{"formula": "wurtzite gallium nitride", "sg": "P6_3mc, #186", "case": "Cu-on-Ga substitution (Cu_Ga), charge -1, spin 1/2, about Cs symmetry, nucleus: Ga with 4 N at 1.92 to 1.97 Å, 3.14 Å from the atom with the most spin", "xc": "HSE06", "remark": "the isotropic part lacks core polarization", "⁶⁹Ga isotropic hyperfine coupling [MHz]": -19.7, "axial hyperfine coupling constant b of ⁶⁹Ga (with A∥ = a + 2b) [MHz]": 0.78}